Simulation summary

When Mg4N2S (space group Fd-3m) is calculated with r2SCAN+rVV10, the incompressibility is 99 GPa.
We ran DFT-r2SCAN on CaPdO3 (calcium palladium oxide) (space group Pnma, no. 62) and found that its cell volume per atom is 11.4 Å^3/atom.
When Sr2IrTaO6 (strontium iridium tantalum oxide) (space group P63/mmc, no. 194) is calculated with DFT-r2SCAN, the formation energy is -2.65 eV per atom.
We ran DFT-r2SCAN on Ti2InB2 (titanium indium boride) (space group P-6m2, no. 187) and found that its incompressibility is 156 GPa.
We ran DFT-HSE06 on Al3ClS4 (space group C2, no. 5) and found that its theoretical E_gap is 3.98 eV.
We ran the study of doping limits (r2SCAN+rVV10, against HSE06's band edges) on GeSi3 (space group R-3m, no. 166) and found that its CBM energy minus n-type Fermi-level pinning energy is -1.28 eV.
When BrFMg4N2OSe5Y4 (2 0 -3) (space group P-1, no. 2) is calculated with r2SCAN+rVV10, the ionization potential is 4.94 eV.
We ran DFT-HSE06 on Cd2BeTe3 (space group Cc) and found that its theoretical smallest direct gap is 2.26 eV.
When the (100) surface of AgAu2TaTe4 (space group P-42c) is calculated with r2SCAN+rVV10, the E_surf is 0.42 J m⁻².
When SrIrF6 (strontium iridium fluoride) (space group R-3, no. 148) is calculated with DFT-HSE06, the theoretical smallest direct gap is 2.18 eV and the theoretical electronic band gap E_g with SOC included is 1.98 eV.
When N2Nb3P2 (space group P-6m2, no. 187) is calculated with DFT-r2SCAN, the ρ is 6.70 g/cm^3, the ΔE vs. competing phases is 206 meV atom⁻¹, the atomization energy per atom is 5.99 eV per atom and the DOS(E_F) is 0.28 per eV per atom.
We ran r2SCAN+rVV10 on the (1 0 1) face of Ag2Cd7S8 (silver cadmium sulfide) (space group I-4m2, no. 119) and found that its E_surf is 0.60 J m⁻².
When GeS8Sc2Zr2 (space group P21/c, no. 14) is calculated with DFT-r2SCAN, the ρ is 3.34 g/cm^3, the ΔE vs. competing phases is 56 meV atom⁻¹ and the atomization energy per atom is 5.27 eV per atom.
We ran DFT-r2SCAN on GdB3O6 (space group R3) (remark: the magnetic order is undecided) and found that its largest site-resolved magnetic moment is 6.92 μB, its saturation magnetisation μ_0M_s is 0.99 T and its energy of the lowest non-ferromagnetic order relative to the ferromagnetic state is 0.0 meV per magnetic atom.
We ran r2SCANh on Cu2Se4SiSr (space group C2, no. 5) and found that its magnetic moment is 0.00 μB/atom.
When β-N4Si3 (11-20) is calculated with DD-RSH-CAM, as a correction to r2SCAN, the E_vac − E_CBM (DD-RSH-CAM) is 0.37 eV and the DD-RSH-CAM ionization potential of the most stable surface is 7.29 eV. Measurements on N4Si3 (amorphous) find an electron affinity of 2.1 eV.